{"formula": "3C-SiC", "sg": "F-43m", "case": "Al on Si's site next to C on Si's site, 3C polytype, charge 0, spin 1/2, about Cs symmetry, nucleus: Si with 4 C at 1.86 to 1.94 Å, 1.94 Å from the atom with the most spin, mean of 2 alike", "xc": "r²SCAN on HSE06 geometries", "Voronoi atomic spin population ρ [electrons]": 0.003}
{"formula": "monoclinic hafnium oxide", "case": "F dopant on an O site adjacent to a Sc dopant on a Hf site, charge +1, spin 1/2, on the O site with 3 Hf at a mean 2.08 Å, about C1 symmetry, nucleus: Hf with 7 O at 2.04 to 2.23 Å, 2.17 Å from the atom with the most spin", "xc": "r²SCAN on HSE06 geometries", "Voronoi atomic spin population ρ [electrons]": -0.015}
{"formula": "diamond cubic silicon", "sg": "#227", "case": "Co interstitial defect, charge 0, spin 1/2, about D3d symmetry, nucleus: Si with 4 Si at 2.33 to 2.36 Å, 4.49 Å from the atom with the most spin, mean of 6 alike", "xc": "PBEsol on HSE06 geometries", "remark": "not HSE06's ground state; another electronic state than HSE06's; not a gapped ground state in this method", "Voronoi atomic spin population ρ [electrons]": 0.007}